Calculated properties

[AFQMC on cohesion (against r2SCAN+rVV10)] CaBe2As2 in P-3m1: cohesive energy correction ΔE_coh from AFQMC = -0.29 eV per atom